Q: What does PBE give for Ta5NbC6 (space group Pmmm)?
A: The lattice constant a is 3.162 Å, the lattice parameter b is 4.482 Å, the unit-cell parameter c is 9.508 Å, the density is 13.18 g cm⁻³ and the average nearest-neighbor distance ⟨d_NN⟩ is 2.235 Å.

Task: estimate the PBE result for InGaZnO4 (IGZO) (space group R3m, #160) (+0.5% [11-20] uniaxial strain) (remark: doubtful).
Answer: hole effective mass m_h* harmonically averaged over directions 0.983 m_0

Q: What does SevenNet-l3i5 (machine-learned potential) give for AlN5Sc2Y2 (space group R3m, #160)?
A: The Voigt–Reuss–Hill shear modulus is 96.71 GPa, the isotropic Young's modulus in the Voigt–Reuss–Hill (VRH) scheme is 246.3 GPa, the elastic stiffness coefficient c11 is 304.6 GPa, the elastic stiffness coefficient c12 is 132.2 GPa, the elastic stiffness coefficient c13 is 99.60 GPa and the elastic stiffness coefficient c33 is 359.2 GPa.

Task: estimate the GFN1-xTB (tight binding) result for wurtzite indium(III) phosphide (space group P63mc, #186) (+6.75% [11-20]/[1-100] shear strain).
Answer: lowest ω_opt(Γ) (< 0 if imaginary) 45.00 cm-1

Q: What does PBE give for a two-dimensional crystal of SnO (stannous oxide) (-1.6% equibiaxial in-plane strain)?
A: The electron affinity (EA) is 2.96 eV.

Q: What does MACE-MPA-0 (machine-learned potential) give for a two-dimensional crystal of SSe3Zr2?
A: The enthalpy of formation is -1.27 eV atom⁻¹.

Task: estimate the WC result for Ba2O6SnZr (space group P4/mmm, #123) (ε_biax = +3% in the (100) plane).
Answer: average volume per atom 15.1 Å3/atom

Task: estimate the PBE+U result for Cr2Ir2KO8 (space group C2/m, #12).
Answer: magnetization M 0.39 μ_B/atom

Task: estimate the PBEsol result for Ag5In3Sb4 (space group Pmm2).
Answer: average volume per atom 22.7 Å3/atom

Task: estimate the SCAN result for N8Si5Sn (space group Pm, #6) (same cell size and shape as GeSi5N8).
Answer: calculated E_g^dir 3.818 eV

Q: What does PBE give for CV2 (space group P-3m1, #164)?
A: The electronic DOS in a window of about ±0.2 eV centered on the Fermi energy is 0.518 states/eV per atom and the average Fermi velocity is 2.236 10⁵ m/s.

Q: What does r2SCAN give for a sheet of ZnGeSe3?
A: The electronic DOS in a window of about ±0.2 eV centered on the Fermi energy is 0.236 states/eV per atom.

Q: What does PBEsol give for Al6AsP5 (space group P3m1, #156) (ε_biax = -1% in the (0001) plane)?
A: The average volume per atom is 20.6 Å3/atom.

Q: What does MACE-MPA-0 (machine-learned potential) give for AlGeInO7Si (space group P1, #1)?
A: The enthalpy of formation is -2.40 eV atom⁻¹.

Task: estimate the PBE result for TaNbN2 (space group Imm2) (remark: without LO-TO splitting).
Answer: ω_max(Γ) 580 cm-1

Task: estimate the PBE result for Be3CdO4 (space group Amm2, #38) (same cell size and shape as Be3ZnO4).
Answer: average nearest-neighbor distance ⟨d_NN⟩ 1.640 Å and average distance from the Cd site to its 4 nearest neighbors 2.051 Å